Calculated properties

Calculations on Ag$_2$CuInS$_4$ (space group No. 39) with HSE06 yield a calculated energy gap of 0.0 eV.

Calculations on C4H6AuF6N2P (space group Pa-3) (+1% uniaxial strain along [110]) with HSE06+D3(BJ) (remark: doubtful: the cells may differ in a second way, such as a distortion that only some of them made, so their differences needn't come from the stated change) yield a calculated smallest valence-to-conduction band gap at the same k-point of 5.904 eV.